formula & case & functional & remark & transition level above valence band of amorphous ZrO2 (0/-1) [eV] \\
\hline
interstitial oxygen near the interface between amorphous ZrO2 and the underlying amorphous Al2O3 & 5.3 Å into the amorphous ZrO2 from interface 1, bonded to 1 O + 2 Zr at charge +2, bonded to 3 Zr at charge -2 & TASK & one site in one model; a metastable level in HSE06; not converged with the cell's size; its depth differs with its charge; the same calculation in HSE06 missed its lab check & 1.38 \\